We ran B3LYP-D4/C-PCM on the first intermediate in the aqueous cleavage of the Si-O bond of Si(OH)-O at a corner of the prism Si6O9, on the edge between its two triangles, whose other corners bear H (a cluster model of SiO2) by water (helped by H3PO4) (3 further explicit waters, etchant at 1 mol/L, associative path; at this point: adduct) and found that its Si–O(leaving group) distance is 1.660 Å.

When the pre-reaction complex of the gas-phase reaction Si(OCH₃)₃(CH₂CH₂CH₃) + Si(OH)(CH₃)(OSiH₃)₂ → Si(CH₃)(OSiH₃)₂(OSi(OCH₃)₂(CH₂CH₂CH₃)) + CH₃OH (singlet; second reactant: a molecular model of a silanol beside a methyl; surface modeled: a low-k organosilicate) is calculated with ωB97X-D3(BJ), the Si–O distance (bond broken in the reaction) is 1.65 Å, the Si-O Mayer bond order (bond broken by the reaction) is 1.07, the H–O distance (bond broken in the reaction) is 0.97 Å, the H-O Mayer bond order (bond broken by the reaction) is 0.89, the r(Si–O) for the bond made in the reaction is 3.77 Å and the MBO of the Si–O bond that forms in the reaction is 0.00.

We ran B3LYP-D4/C-PCM on the second saddle point along the reaction coordinate for Si–O cleavage by HF₂⁻ in water (SiO₂ modeled as a Si(OSiH₃)₂F-OSiH₃ cluster) (3 further explicit waters, etchant at 1 mol/L, associative path; at this point: Si-F forms and 3 H transfers) and found that its Si–O(leaving group) distance is 1.739 Å, its imag. freq. (abs. value) is 197 1/cm, its silicon–fluorine separation along the forming bond is 2.145 Å and its forming bond–leaving group bond angle is 84 degrees.

We ran B3LYP-D4/C-PCM on the first transition state in the aqueous cleavage of the Si-O bond of Si(OSiH3)3-OH (a cluster model of SiO2) by HF2⁻ with NH4⁺ (3 further explicit waters, etchant at 1 mol/L, its parts already together, associative path; at this point: Si-F forms) and found that its Si–O(leaving group) distance is 1.654 Å, its imag. freq. (abs. value) is 137 1/cm, its silicon–fluorine separation along the forming bond is 2.245 Å and its forming bond–leaving group bond angle is 79 degrees.

We ran ωB97X-D3(BJ) on the transition state of the gas-phase reaction Si(CH3)3(OCH3) + Si(OH)(OSiH3)3 → Si(CH3)3(OSi(OSiH3)3) + CH3OH (singlet path; second reactant: a molecular model of a lone silanol; surface modeled: silica) and found that its breaking silicon–oxygen bond distance is 1.87 Å, its Mayer bond order (MBO) of the Si–O bond being broken is 0.68, its breaking hydrogen–oxygen bond distance is 1.44 Å, its Mayer bond order (MBO) of the H–O bond being broken is 0.19, its interatomic distance R(Si-O) of the incipient bond is 2.07 Å and its Si–O Mayer bond order (forming bond) is 0.49.

We ran B3LYP-D4/C-PCM on the fourth transition state in the aqueous cleavage of the Si-O bond of Si(OH)F2-OSiH3 (a cluster model of SiO2) by water (helped by acetic acid) (3 further explicit waters, etchant at 1 mol/L, associative path; at this point: Si-O breaks) and found that its Si–O(leaving group) distance is 2.218 Å and its imag. freq. (abs. value) is 131 1/cm.

When the second intermediate in the aqueous cleavage of the Si-O bond of SiH2(SiH3)-OH (a cluster model of silicon) by HF (3 further explicit waters, etchant at 1 mol/L, associative path; at this point: adduct) is calculated with B3LYP-D4/C-PCM, the Si–O(leaving group) distance is 2.237 Å, the Si–F distance to the incoming group is 1.697 Å and the angle of the new bond relative to the bond to the leaving group is 175 degrees.

We ran B3LYP-D4/C-PCM on the intermediate in the aqueous cleavage of the Si-O bond of Si(OCH3)2(CH2CH2CH3)-OCH3 by OH⁻ (3 further explicit waters, etchant at 1 mol/L, associative path; at this point: adduct) and found that its Si–O(leaving group) distance is 1.831 Å.